First-principles data

| Crystal | Space group | Case | Method | Remark | Result |
|---|---|---|---|---|---|
| amorphous InGaZnO4 | - | O atom (neighbours Ga at 1.85 Å (which has 4 O), Ga at 1.89 Å (4 O), Zn at 1.93 Å (4 O); 3.27 Å from the defect) at an O vacancy (charge +2; the missing O was bonded to 2 In and 1 Zn; nearest metals In at 2.2 Å, Ga at 2.4 Å, Zn at 2.7 Å, Ga at 3.0 Å and In at 3.0 Å) | LAK on r2SCAN geometries | such values missed their lab check; a learned potential made the glass | quadrupole coupling C_Q of ¹⁷O 5.11 MHz; field-gradient asymmetry η 0.76 |
| amorphous indium gallium zinc oxide with an atomic ratio of In:Ga:Zn = 1:1:2 | - | In atom (bonded to 5 O; 3.19 Å from the defect) at interstitial H (charge -1; as a hydroxyl; nearest metals Zn at 2.3 Å, Zn at 2.5 Å, Zn at 2.6 Å, In at 2.9 Å and Zn at 2.9 Å) | HSE06 on r2SCAN geometries | such values missed their lab check, which had only other elements; a learned potential made the glass; it may ionize in a larger cell; metals trap two of the electrons, and in HSE06 such forms are almost never as stable as charge +1; includes a lasting rearrangement of the glass | quadrupole coupling C_Q of ¹¹⁵In 230 MHz |
| atomic Cl coadsorbed with 5.6 preadsorbed CO per nm² on Rh(211) | - | 1.07 nm² cell | rev-vdW-DF2 | - | shortest bond from adsorbate Cl to surface Rh 2.42 Å |
| gaseous C6H6 | - | name: benzene | CCSD(T)//ωB97X-D3(BJ) | - | vertical ionization energy 9.46 eV; adiabatic ionization energy 9.23 eV |
| P on the Sc sublattice at the Σ5 (310)[001] symmetric tilt GB of Cu3Au-type Al3Sc | - | substituting on the most open Sc site, one solute atom per 1.06 nm² | r2SCAN | not checked against measurements; the solute relaxes over 1 Å off that site | segregation energy from a substitutional site in bulk Al3Sc (negative if bound) -0.83 eV |
| oxygen interstitial in the subsurface region of θ-CuAl2(001) (Al-terminated) | - | 1.4 O atoms/nm², most stable site 2.15 to 5 Å deep | rev-vdW-DF2 | - | height of O above the clean surface's top atoms -3.66 Å; distance from O to the nearest Al 1.87 Å; Bader charge of O -1.83 e |
| C | P63/mmc, hexagonal | graphitic structure, in tension along [2-1-10], other stresses relaxed | r2SCAN+rVV10 | - | true tensile stress (at 15% tensile strain) 104.0 GPa; true tensile stress (at 17.5% tensile strain) 111.0 GPa; true tensile stress (at 18.8% tensile strain) 113.9 GPa; true tensile stress (at 19.4% tensile strain) 115.3 GPa; true tensile stress (at 20% tensile strain) 115.8 GPa; true tensile stress (at 22.5% tensile strain) 118.8 GPa |
| CoSi2 | Fm-3m | fluorite-type structure, in tension along [100], other stresses relaxed | r2SCAN | run without spin, though a magnetic state lies lower at the highest stress; past the first instability in r2SCAN | stiffness of the softest long-wavelength acoustic wave (at 15% tensile strain) 10.1 GPa; stiffness of the softest long-wavelength acoustic wave (at 17.5% tensile strain) 4.8 GPa; stiffness of the softest long-wavelength acoustic wave (at 20% tensile strain) 6.0 GPa; stiffness of the softest long-wavelength acoustic wave (at 30% tensile strain) 50.4 GPa; stiffness of the softest long-wavelength acoustic wave (at 47.5% tensile strain) 11.7 GPa |